{"formula": "CsKAgP", "sg": "#11", "xc": "r2SCAN+rVV10", "P 3p orbital occupancy per atom": 4.6, "VBM-referenced center of mass of the occupied P 3p partial DOS [eV]": -1.05}
{"formula": "La2AuAl7", "sg": "#115", "xc": "r2SCAN", "average volume per atom [A^3/atom]": 21}
{"formula": "Tl2Ra2Cu2HgO8", "sg": "#107", "xc": "r2SCAN shifted to the HSE06 gap", "computed optical absorption onset relative to E_g [eV]": 0.46, "E_onset (direct absorption, α = 10/μm) [eV]": 2.80, "direct-transition absorption coefficient α(589 nm) [per μm]": 3.2, "ideal solar cell efficiency η (thickness L = 0.5 μm, direct absorption) [%]": 17.3}
{"formula": "CaAg2(CO3)2", "sg": "R-3", "xc": "r2SCAN", "average volume per atom [A^3/atom]": 13}
{"formula": "Zn4FeSe5", "sg": "Cm", "xc": "r2SCAN", "Zn 3d orbital occupancy per atom": 10, "VBM-referenced center of mass of the occupied Zn 3d partial DOS [eV]": -7.15, "Fe 3d orbital occupancy per atom": 6.4, "VBM-referenced center of mass of the occupied Fe 3d partial DOS [eV]": -3.03, "Se 4p orbital occupancy per atom": 5.1, "VBM-referenced center of mass of the occupied Se 4p partial DOS [eV]": -3.27}
{"formula": "ZrPd8Al2", "sg": "C2/m", "xc": "r2SCAN", "d_NN(Pd–Al) [Å]": 2.50, "d_NN(Zr–Pd) [Å]": 2.67}
{"formula": "Eu3Os2O10", "sg": "#12", "xc": "r2SCAN", "d_NN(Os–O) [Å]": 1.87, "d_NN(Eu–O) [Å]": 2.34}
{"formula": "CdZn7Se8", "sg": "#216", "xc": "r2SCAN", "modulus of rigidity (G) [GPa]": 27.1, "Young's modulus [GPa]": 71.0, "Poisson's ratio (μ)": 0.31, "density ρ [g/cc]": 5.32, "bulk modulus B [GPa]": 62.9, "Ranganathan–Ostoja-Starzewski anisotropy index": 0.79}
{"formula": "Ag2ZnGa6", "sg": "C2/m", "xc": "r2SCAN", "d_NN(Ga–Ga) [Å]": 2.70, "d_NN(Ag–Ga) [Å]": 2.71, "d_NN(Zn–Ga) [Å]": 2.72}
{"formula": "MoGaAl4", "sg": "#182", "xc": "r2SCAN", "d_NN(Ga–Al) [Å]": 2.72, "d_NN(Mo–Al) [Å]": 2.72, "d_NN(Al–Al) [Å]": 2.74}
{"formula": "YBi2TaO8", "sg": "#65", "xc": "r2SCAN", "imaginary part of the dielectric constant due to interband transitions at 3 eV": 2.5, "imaginary part of the dielectric constant due to interband transitions at 5 eV": 1.9}
{"formula": "Mg3AuBi", "sg": "#11", "xc": "r2SCAN", "Bi-site V_zz [×10²¹ V/m²]": 32.5, "EFG asymmetry (Bi)": 0.41, "magnitude of the Bi quadrupole coupling constant [MHz]": 331, "position of the highest-frequency peak in the bismuth NQR spectrum [MHz]": 54.5}
{"formula": "NaAg2LuF8", "sg": "I422", "xc": "r2SCAN", "enthalpy of formation [eV per atom]": -2.6}
{"formula": "Ga(SH)S", "sg": "#33", "xc": "r2SCAN", "electron effective mass m_n* (density of states) [m₀]": 0.71, "conduction band effective density of states N_c at 300 K [per cm³]": 1.5e+19, "splitting between the lowest and second-lowest conduction bands [eV]": 0.13, "effective mass of a hole (m*_h) [m₀]": 1.6, "valence band DOS mass [m₀]": 2.1, "N_V (300 K) [per cm³]": 7.5e+19}
{"formula": "NbAl10", "sg": "#227", "xc": "r2SCAN", "Nb 4d partial density of states at the Fermi level per eV per Nb atom": 0.65, "Al 3p partial density of states at the Fermi level per eV per Al atom": 0.27}
{"formula": "Ce3UN6", "sg": "#148", "xc": "r2SCAN", "Ce-site V_zz [×10²¹ V/m²]": -18.0, "EFG asymmetry (Ce)": 0.06}
{"formula": "Ca2ScHfBi4", "sg": "#10", "xc": "r2SCAN+rVV10", "Ca 3d partial density of states at the Fermi level per eV per Ca atom": 0.13, "Sc 3d partial density of states at the Fermi level per eV per Sc atom": 0.19, "Hf 5d partial density of states at the Fermi level per eV per Hf atom": 0.20, "Bi 6s partial density of states at the Fermi level per eV per Bi atom": 0.003, "Bi 6p partial density of states at the Fermi level per eV per Bi atom": 0.32}
{"formula": "Sr3Pd6Ga2", "sg": "Im-3m", "xc": "r2SCAN", "elastic stiffness C11 [GPa]": 115, "elastic stiffness C12 [GPa]": 60.1, "elastic stiffness C44 [GPa]": 40.4}
{"formula": "Tl2SnCl2F4", "sg": "#12", "xc": "r2SCAN+SOC", "r2SCAN band gap with spin-orbit coupling [eV]": 3.69}
{"formula": "Zr4CN3", "sg": "R-3m", "xc": "r2SCAN", "average volume per atom [A^3/atom]": 12}
{"formula": "SrAuScS3", "sg": "#11", "xc": "r2SCAN", "reflectance at 450 nm [%]": 25, "reflectance at 550 nm [%]": 23, "reflectance at 633 nm [%]": 24, "reflectance at 650 nm [%]": 24}
{"formula": "MgCrV(PO4)2F2", "sg": "#1", "xc": "HSE06", "computed direct gap E_g^dir [eV]": 3.28}
{"formula": "Hf4Co5Zn", "sg": "#123", "xc": "r2SCAN", "computed E_gap with SO coupling [eV]": 0.00}
{"formula": "Zr2TiPt4Sb4", "sg": "#121", "xc": "r2SCAN", "m_e* in the ab plane [m₀]": 0.29, "electron effective mass along c [m₀]": 0.85}